DFT results

r2SCAN meta-GGA gives Y5SnSe4 (I4/m) an electronic density of states near the Fermi level (within about 0.4 eV) of 0.408 states/eV per atom. DFT-LDA gives a neutral C interstitial in In3Sn (Pm-3m) (32-atom cell) (remark: doubtful) an electronic density of states near the Fermi level (within about 0.4 eV) of 0.477 states/eV per atom. BEEF-vdW gives neutral V<sub>Pt</sub> (site 1 of 7) in Ru<sub>5</sub>Pt<sub>7</sub> (No. 8) (simulation box of 36 atoms) an electronic density of states near the Fermi level (within about 0.4 eV) of 1.077 states/eV per atom. HSE06 hybrid DFT gives La<sub>18</sub>Ir<sub>3</sub>Co<sub>2</sub>Ni (No. 2) an electronic density of states near the Fermi level (within about 0.4 eV) of 0.872 states/eV per atom. HSE06 hybrid DFT predicts that Nb<sub>12</sub>Al<sub>3</sub>Sn (No. 47) has an electronic density of states near the Fermi level (within about 0.4 eV) of 0.910 states/eV per atom. vdW-DF2 gives neutral Zn<sub>Cr</sub> in ZnCr<sub>2</sub>Te<sub>4</sub> (No. 227) (simulation box of 28 atoms) an electronic density of states near the Fermi level (within about 0.4 eV) of 0.282 states/eV per atom, a spin polarization near E<sub>F</sub> of 43.41 %, a total magnetic moment per cell of 20.41 Bohr magnetons and a largest single-site spin moment (m<sub>max</sub>) of 3.289 Bohr magnetons. DFT (PBEsol) predicts that Fe substituting for Rh in LiRhGa2 (Fm-3m) (1 in 8) has an electronic density of states near the Fermi level (within about 0.4 eV) of 0.402 states/eV per atom, a spin polarization near E<sub>F</sub> of -4.23 % and a largest single-site spin moment (m<sub>max</sub>) of 1.436 Bohr magnetons. DFT (PBEsol) gives Pt<sub>5</sub>Pd<sub>2</sub>Zn (No. 139) an electronic density of states near the Fermi level (within about 0.4 eV) of 0.963 states/eV per atom. HSE06 hybrid DFT predicts that Cs<sub>Ba</sub> in BaAg<sub>2</sub>In<sub>2</sub> (No. 67) (substituted fraction x = 1/6) has an electronic density of states near the Fermi level (within about 0.4 eV) of 0.511 states/eV per atom. r2SCAN meta-GGA gives Li<sub>Sn</sub> in Ni<sub>3</sub>Sn (No. 194) (substituted fraction x = 1/6) an electronic density of states near the Fermi level (within about 0.4 eV) of 1.042 states/eV per atom. HSE06 hybrid DFT gives Y6NiSb2 (P-62m) an electronic density of states near the Fermi level (within about 0.4 eV) of 0.577 states/eV per atom, a spin polarization near E<sub>F</sub> of 5.64 % and a largest single-site spin moment (m<sub>max</sub>) of 0.450 Bohr magnetons. vdW-DF-cx gives Ni substituting for Pt in Mg5Rh2Pt (Pbam) (1 in 4) an electronic density of states near the Fermi level (within about 0.4 eV) of 0.404 states/eV per atom. r2SCAN meta-GGA gives Mo<sub>Sn</sub> in L12 Pt<sub>3</sub>Sn (substituted fraction x = 1/8) an electronic density of states near the Fermi level (within about 0.4 eV) of 0.430 states/eV per atom, a spin polarization near E<sub>F</sub> of 19.37 %, a total magnetic moment per cell of 1.896 Bohr magnetons and a largest single-site spin moment (m<sub>max</sub>) of 1.320 Bohr magnetons. vdW-DF gives neutral V<sub>Ta</sub> (site 1 of 2) in Ti<sub>3</sub>Ta<sub>2</sub>Nb<sub>2</sub>Ru<sub>7</sub> (No. 6) (simulation box of 28 atoms) an electronic density of states near the Fermi level (within about 0.4 eV) of 0.682 states/eV per atom. r2SCAN+D3(BJ)-ATM gives Ti<sub>Hf</sub> in HfNbWC<sub>3</sub> (No. 156) (substituted fraction x = 1/4) an electronic density of states near the Fermi level (within about 0.4 eV) of 0.277 states/eV per atom. HSE06 hybrid DFT gives Ir<sub>2</sub>Rh (No. 71) an electronic density of states near the Fermi level (within about 0.4 eV) of 0.735 states/eV per atom.